DFT results

[GGA-PBEsol] calcium indate (Fd-3m, cubic) (remark: without LO-TO splitting): highest zone-center phonon frequency = 580 cm-1
[PET-OMat-S (machine-learned potential)] CaAuSb (P63mc, hexagonal) (remark: without LO-TO splitting): highest zone-center phonon frequency = 190 cm-1